With Boltzmann equation in PET-MAD, on a structure that the potential relaxed and DFT didn't, we obtain for ordered CdGe$_{0.5}$Si$_{0.5}$P$_2$ in I$\bar{4}$, No. 82 (temperature: 300) a mean lattice thermal conductivity at 300 K by the Boltzmann equation in a learned potential of 11.28 W/(m K), a lattice thermal conductivity in its best direction at 300 K by the Boltzmann equation in a learned potential of 11.31 W/(m K), a lattice thermal conductivity in its worst direction at 300 K by the Boltzmann equation in a learned potential of 11.27 W/(m K), a ratio of the best direction's lattice thermal conductivity to the worst's at 300 K by the Boltzmann equation in a learned potential of 1.00, a mean lattice thermal conductivity with one isotope of each element at 300 K by the Boltzmann equation in a learned potential of 11.54 W/(m K) and a mean width of the phonons, as a share of their frequency, at 300 K by the Boltzmann equation in a learned potential of 1.00 %. Calculations on Ga$_2$MgSe$_4$ in I$\bar{4}$, No. 82 (temperature: 300) with Boltzmann equation in PET-MAD, on a structure that the potential relaxed and DFT didn't yield a mean lattice thermal conductivity at 300 K by the Boltzmann equation in a learned potential of 7.35 W/(m K), a lattice thermal conductivity in its best direction at 300 K by the Boltzmann equation in a learned potential of 9.28 W/(m K), a lattice thermal conductivity in its worst direction at 300 K by the Boltzmann equation in a learned potential of 6.39 W/(m K), a ratio of the best direction's lattice thermal conductivity to the worst's at 300 K by the Boltzmann equation in a learned potential of 1.45, a mean lattice thermal conductivity with one isotope of each element at 300 K by the Boltzmann equation in a learned potential of 7.60 W/(m K) and a mean width of the phonons, as a share of their frequency, at 300 K by the Boltzmann equation in a learned potential of 0.80 %.